DFT results

Calculations on Sr2HfPbO6 [P4/mmm] with DFT-PBEsol yield an electron effective mass of 0.22 mₑ.
With DFT (LDA), we obtain for Sc2GaAlO6 [P-6m2] an electron effective mass of 0.58 mₑ.
Calculations on GeSi3 [R3m] with GFN1-xTB (tight binding) (remark: doubtful: the gap is so narrow that the bands may be inverted) yield an electron effective mass of 0.32 mₑ.
Calculations on GeSc2Se4 [I-4m2] with DFT-PBE yield an electron effective mass of 0.48 mₑ.
With DFT-PBEsol, we obtain for cubic Sr2InVO6 [#225] (keeping the Sr2InTaO6 lattice) an electron effective mass of 2.14 mₑ.
Calculations on monoclinic CdAl2Se2Te2 [#5] (ε_biax = +1.5% in the (001) plane) with PW91 yield an electron effective mass of 0.19 mₑ.
With DFT-PBEsol, we obtain for cubic perovskite YAlO3 an electron effective mass of 0.45 mₑ.
With MS2, we obtain for CaCdF4 [P4/mmm] (-1.6% biaxial strain in the (100) plane) an electron effective mass of 0.50 mₑ.
Calculations on tetragonal In2GaAlP4 [#115] (ε_biax = -1% in the (001) plane) with DFT-PBEsol yield an electron effective mass of 0.12 mₑ.
With DFT-PBEsol, we obtain for tetragonal InLiZnS2 [#119] an electron effective mass of 0.29 mₑ.
With DFT-PBE, we obtain for cubic Na3LiCl4 [#215] an electron effective mass of 0.49 mₑ.
With DFT (LDA), we obtain for SnWO5 [Pm] (+3.6% shear strain between [100] and [010]) (remark: doubtful: the cells may differ in a second way, such as a distortion that only some of them made, so their differences needn't come from the stated change) an electron effective mass of 0.51 mₑ.